MnAu3Te4 (P-43m, cubic); r2SCAN+rVV10; states at Fermi level with spin-orbit coupling: 0.48 per eV per atom
AgAu2Bi2 (P4/mbm, tetragonal); r2SCAN meta-GGA; states at Fermi level with spin-orbit coupling: 0.35 per eV per atom
Ca2Pt4Si3As (P-4m2); r2SCAN meta-GGA; states at Fermi level with spin-orbit coupling: 0.43 per eV per atom
MgAu2Sb (P4/mmm, tetragonal); r2SCAN meta-GGA; states at Fermi level with spin-orbit coupling: 0.26 per eV per atom
Hf10Ga6C (P-31m); r2SCAN meta-GGA; states at Fermi level with spin-orbit coupling: 0.63 per eV per atom
Sc2CSb (P63/mmc, hexagonal); r2SCAN meta-GGA; states at Fermi level with spin-orbit coupling: 0.27 per eV per atom
Y2Ir4ZnGa3 (P-4m2, tetragonal); r2SCAN meta-GGA; states at Fermi level with spin-orbit coupling: 0.42 per eV per atom
Ca2Hg (Pnma); r2SCAN meta-GGA; states at Fermi level with spin-orbit coupling: 0.79 per eV per atom
La2AuO2 (I4/mmm, tetragonal); r2SCAN meta-GGA; states at Fermi level with spin-orbit coupling: 0.29 per eV per atom
Sr2IrPdN (P4/mmm, tetragonal); r2SCAN meta-GGA; states at Fermi level with spin-orbit coupling: 0.31 per eV per atom
SrAu4Te (F-43m); r2SCAN meta-GGA; states at Fermi level with spin-orbit coupling: 0.00 per eV per atom
V3AuN (Imma, orthorhombic); r2SCAN meta-GGA; states at Fermi level with spin-orbit coupling: 0.53 per eV per atom
Sr2IrZn6 (P-3m1, trigonal); r2SCAN meta-GGA; states at Fermi level with spin-orbit coupling: 0.41 per eV per atom
Zr2Pt3Au3 (R32, rhombohedral); r2SCAN meta-GGA; states at Fermi level with spin-orbit coupling: 0.40 per eV per atom
Ra4Au (Pm-3m, cubic); r2SCAN meta-GGA; states at Fermi level with spin-orbit coupling: 0.45 per eV per atom
Zr4Rh3Au (Imm2, orthorhombic); r2SCAN meta-GGA; states at Fermi level with spin-orbit coupling: 0.79 per eV per atom
Au4In3Ga4 (Immm, orthorhombic); r2SCAN meta-GGA; states at Fermi level with spin-orbit coupling: 0.33 per eV per atom
YCu3Pt4O12 (Im-3, cubic); r2SCAN+U; states at Fermi level with spin-orbit coupling: 0.29 per eV per atom
Mg7Bi5 (C2/m, monoclinic); r2SCAN+rVV10; states at Fermi level with spin-orbit coupling: 0.18 per eV per atom
Y2Ir4InSi3 (P-4m2, tetragonal); r2SCAN meta-GGA; states at Fermi level with spin-orbit coupling: 0.50 per eV per atom
Ba2MgAg3Bi4 (P-4m2); r2SCAN+rVV10; states at Fermi level with spin-orbit coupling: 0.13 per eV per atom
La6As2PTe3 (C2/m, monoclinic); r2SCAN+rVV10; states at Fermi level with spin-orbit coupling: 0.43 per eV per atom
ordered Mg1.5Zn4.5Au (Immm, orthorhombic); r2SCAN meta-GGA; states at Fermi level with spin-orbit coupling: 0.27 per eV per atom
Sr2Pd3Sn5 (Ibam); r2SCAN meta-GGA; states at Fermi level with spin-orbit coupling: 0.34 per eV per atom